K2NaCuO2 (P42/mnm) was studied in PBE, where its ΔE_f equals -1.1 eV per atom.

Within r2SCAN+rVV10, PaOBr3 (protactinium oxytribromide) (C2/m) is found to have a ΔE_f of -2.3 eV per atom.

Within r2SCAN+rVV10, ThTiCl8 (C2) is found to have a ΔE_f of -2.2 eV per atom.

RbHg (P63/mmc) was studied in r2SCAN, where its ΔE_f equals -0.2 eV per atom.

Ac2Ti3Si2O13 (Cm) was studied in r2SCAN, where its ΔE_f equals -3.4 eV per atom.

PbAl2GeO6 (R-3) was studied in r2SCAN+rVV10, where its ΔE_f equals -2.5 eV per atom.

Within r2SCAN+rVV10, GaGeTe (gallium germanium telluride) (R-3m) is found to have a ΔE_f of -0.3 eV per atom.

Li3Ti3Cl14 (P1) was studied in r2SCAN+rVV10, where its ΔE_f equals -2.0 eV per atom.

RbSbO2 (C2/c) was studied in PBEsol, where its ΔE_f equals -1.5 eV per atom.

Within r2SCAN+rVV10, Y3Cu3As4 (R-3m) is found to have a ΔE_f of -1.1 eV per atom.

Sr2Ir3Be (P63/mmc) was studied in r2SCAN, where its ΔE_f equals -0.2 eV per atom.

MgTi4N2 (R-3m) was studied in r2SCAN, where its ΔE_f equals -1.2 eV per atom.

Within r2SCAN, SrCaPd (R3m) is found to have a ΔE_f of -0.4 eV per atom.

Within PBE, AlHfTaO6 (P-31c) is found to have a ΔE_f of -3.0 eV per atom.

Within PBE, Sc5NiSi3 (P63/mcm) is found to have a ΔE_f of -0.7 eV per atom.

TlLu(SeO3)2 (P-3m1) was studied in r2SCAN, where its ΔE_f equals -1.6 eV per atom.

AcPt2Tl (Pmma) was studied in r2SCAN, where its ΔE_f equals -0.8 eV per atom.

Within r2SCAN, LaB3O6 (lanthanum metaborate) (P21) is found to have a ΔE_f of -3.0 eV per atom.

Sr2Rh3Ag (R-3m) was studied in PBEsol, where its ΔE_f equals -0.2 eV per atom.

normal spinel magnesium aluminate was studied in PBE, where its ΔE_f equals -3.0 eV per atom. In experiments on it, the formation enthalpy is -2299.3 kJ/mol (spinel, 298 K).

Within r2SCAN, W3Re2B2 (C2/c) (spin polarization neglected) is found to have a ΔE_f of -0.2 eV per atom.

Within r2SCAN, Na2FeON (I212121) is found to have a ΔE_f of -0.8 eV per atom.

SmZnGa (P63/mmc) was studied in r2SCAN, where its ΔE_f equals -0.6 eV per atom.

LiLuBr4 (P2/c) was studied in r2SCAN+rVV10, where its ΔE_f equals -1.9 eV per atom.